Simulation summary

compound  system  functional  remark  result
Pd_Si in IrSi(011) (Si termination, depth 4.5 Å)  indexed with b < a < c  r2SCAN+rVV10 on rescaled rev-vdW-DF2 geometries  the same calculation in rev-vdW-DF2 missed its lab check on pure metals; a whole plane shifted sideways, so it may depend on the slab's size  energy to replace one silicon atom with palladium using the elemental solids as reservoirs 3.32 eV
K_W in a-Ni55W45  site average  RPBE on r2SCAN geometries  not checked against measurements; a learned potential made the glass; only 1 site gave a value  substitution energy relative to bulk K and bulk W 5.07 eV
single Ga-for-Ni substitution 1.4 Å under the terminating Al plane of NiAl(100)  -  RPBE on rescaled rev-vdW-DF2 geometries  the same calculation in rev-vdW-DF2 missed its lab check on pure metals; the clean slab may be magnetic; run without spin, though it may be magnetic; metastable, as the impurity lies over 1 eV lower away from the site  formation energy of substitutional Ga on the Ni site relative to GaH3(g) − 3/2 H2(g) and ferromagnetic Ni(s) 0.60 eV
one Ag atom filling a single Si vacancy 5.0 Å beneath the Si/Ti-terminated (210) facet of TiSi  unit-cell axes b < c < a  BEEF-vdW on rescaled rev-vdW-DF2 geometries  the same calculation in rev-vdW-DF2 missed its lab check on pure metals  energy to replace one silicon atom with silver using the elemental solids as reservoirs 2.73 eV
I in place of one Ni atom in the top plane of the ferromagnetic Ni(100) surface  I relaxes off the site  r2SCAN+rVV10 on rescaled rev-vdW-DF2 geometries  the same calculation in rev-vdW-DF2 missed its lab check on pure metals; metastable, as the impurity lies lower away from the site  substitutional defect formation energy E_f (I source: gaseous HI − ½ H2, Ni sink: ferromagnetic solid Ni) -2.02 eV; segregation energy ΔE_seg referenced to a like site 5.2 Å beneath the surface (negative values favour this site) -4.63 eV
single scandium atom in place of Co in the top plane of the ferromagnetic Co (0001) surface  -  rev-vdW-DF2  this method missed its lab check on pure metals  incorporation energy of Sc in place of Co with respect to crystalline Sc and ferromagnetic crystalline Co -1.23 eV; segregation energy ΔE_seg referenced to a like site 4.0 Å beneath the surface (negative values favour this site) -1.33 eV
Ir substituting for one Si atom at a depth of 2.5 Å in Si-terminated tetragonal MoSi2(112)  -  RPBE on rescaled rev-vdW-DF2 geometries  the same calculation in rev-vdW-DF2 missed its lab check on pure metals  energy to replace one silicon atom with iridium using the elemental solids as reservoirs 1.72 eV; segregation energy ΔE_seg referenced to a like site 4.4 Å beneath the surface (negative values favour this site) -0.84 eV
one Ir atom filling a single Si vacancy 5.1 Å beneath the Si/Ti-terminated (0001) facet of Ti5Si3  -  rev-vdW-DF2  this method missed its lab check on pure metals; run without spin, though it may be magnetic  energy to replace one silicon atom with iridium using the elemental solids as reservoirs 0.73 eV
Sc-terminated ScSi(010) with one Sc atom in the surface plane replaced by Sb  axes c < a < b, Sb relaxes off the site  r2SCAN+rVV10 on rescaled rev-vdW-DF2 geometries  the same calculation in rev-vdW-DF2 missed its lab check on pure metals; metastable, as the impurity lies lower away from the site  substitution energy of Sb for Sc (Sb referenced to gas-phase SbH3 minus 3/2 H2, Sc to solid Sc) 0.69 eV; segregation energy ΔE_seg referenced to a like site 4.8 Å beneath the surface (negative values favour this site) -1.52 eV
zinc replacing one titanium atom 2.8 Å below the C54 TiSi2(131) surface terminated by silicon and titanium  shortest axis a, longest axis c  rev-vdW-DF2  this method missed its lab check on pure metals  energy to replace one titanium atom with zinc using the elemental solids as reservoirs 3.30 eV; segregation energy ΔE_seg referenced to a like site 4.6 Å beneath the surface (negative values favour this site) 0.18 eV
In in place of one Ta atom 3.7 Å below the N-terminated ε-TaN(10-11) surface  -  BEEF-vdW on rescaled rev-vdW-DF2 geometries  the same calculation in rev-vdW-DF2 missed its lab check on pure metals; metastable, as a structure with a displaced host atom lies lower  substitution energy of In for Ta (In referenced to gas-phase InH3 minus 3/2 H2, Ta to solid Ta) 3.01 eV
In_Ta in a-TaC  site average  DFT-r2SCAN  not checked against measurements; a learned potential made the glass  substitution energy relative to bulk In and bulk Ta 3.46 eV
Pt_Ta in a-Ta50N32O18  site average  PBEsol on r2SCAN geometries  not checked against measurements; a learned potential made the glass  substitution energy relative to bulk Pt and bulk Ta 1.08 eV
Ru in place of one Al atom in the top plane of the Al/Ru-terminated RuAl(110) surface  -  rev-vdW-DF2  this method missed its lab check on pure metals  energy to replace one aluminum atom with ruthenium using the elemental solids as reservoirs 2.15 eV
P on Ti's site in amorphous Ti42Si8N50  mean over sites  PBEsol on r2SCAN geometries  not checked against measurements; a learned potential made the glass  substitution energy relative to bulk P and bulk Ti 3.14 eV
La on Nb's site in amorphous Ni60Nb40  mean over sites  RPBE on r2SCAN geometries  not checked against measurements; a learned potential made the glass; only 2 sites gave a value  substitution energy relative to bulk La and bulk Nb 1.13 eV
one Ag dopant at a first-layer Ti lattice site of the Ti(0001) slab  -  BEEF-vdW on rescaled rev-vdW-DF2 geometries  the same calculation in rev-vdW-DF2 missed its lab check on pure metals; magnetic, but relaxed without spin  energy to replace one titanium atom with silver using the elemental solids as reservoirs -0.57 eV; segregation energy ΔE_seg referenced to a like site 4.5 Å beneath the surface (negative values favour this site) -0.90 eV
Rh in place of one Si atom 5.6 Å below the Si-terminated ZrSi2(021) surface  axes c < a < b  BEEF-vdW on rescaled rev-vdW-DF2 geometries  the same calculation in rev-vdW-DF2 missed its lab check on pure metals  energy to replace one silicon atom with rhodium using the elemental solids as reservoirs 0.95 eV
H-doped Cu(100) (one substitutional dopant, site 1.8 Å below the surface)  side-of-vacancy site for H, vacancy formation energy included  rev-vdW-DF2  this method missed its lab check on pure metals  replacement energy of Cu by H, with ½ H2(g) as the H source and solid Cu as the Cu reservoir 0.58 eV; segregation energy ΔE_seg referenced to a like site 5.4 Å beneath the surface (negative values favour this site) -0.70 eV
substitutional I replacing one Ti atom at a depth of 2.2 Å beneath the TiN(100) surface  -  BEEF-vdW on rescaled rev-vdW-DF2 geometries  the same calculation in rev-vdW-DF2 missed its lab check on pure metals; run without spin, though it may be magnetic; metastable, as the impurity lies over 1 eV lower away from the site  incorporation energy of I in place of Ti (I supplied by gaseous HI minus ½ H2, displaced atom going to crystalline Ti) 12.10 eV; segregation energy ΔE_seg referenced to a like site 4.2 Å beneath the surface (negative values favour this site) 0.80 eV
one Sc atom filling a single Co vacancy 0.9 Å beneath the Co/Si-terminated (100) facet of CoSi  Sc does not stay on-site when relaxed  RPBE on rescaled rev-vdW-DF2 geometries  the same calculation in rev-vdW-DF2 missed its lab check on pure metals; the clean slab may be magnetic  incorporation energy of Sc in place of Co with respect to crystalline Sc and ferromagnetic crystalline Co -0.17 eV
In_Pd in a-Pd80Si20  site average  PBEsol on r2SCAN geometries  not checked against measurements; a learned potential made the glass  substitution energy relative to bulk In and bulk Pd -0.18 eV
Si-terminated TaSi2(10-12) with one Si atom in the surface plane replaced by Rh  Rh does not stay on-site when relaxed  BEEF-vdW on rescaled rev-vdW-DF2 geometries  the same calculation in rev-vdW-DF2 missed its lab check on pure metals  energy to replace one silicon atom with rhodium using the elemental solids as reservoirs 0.97 eV; segregation energy ΔE_seg referenced to a like site 4.2 Å beneath the surface (negative values favour this site) -0.20 eV
substitutional V on the W site in amorphous Ru46W28N26  site average  RPBE on r2SCAN geometries  not checked against measurements; a learned potential made the glass; only 2 sites gave a value  substitution energy relative to bulk V and bulk W -0.95 eV